Computed values

At the HSE12s level, Au2ScMg (#225) shows a computed E_g of 0.00 eV.
At the SevenNet-l3i5 (machine-learned potential) level, a CoPS(110) slab (#14) (11.3-Å-thick slab) shows a specific surface energy of 1.19 J/m².
At the r2SCAN+SOC level, Rh2BaB2 (#139) shows a N(E) within ~0.2 eV of E_F of 0.234 states/eV per atom.
At the DFT-HSE06 level, a Zr2Hf3CN4(110) slab (#139) (6.8-Å-thick slab) (remark: doubtful) shows a work function Φ of 2.25 eV.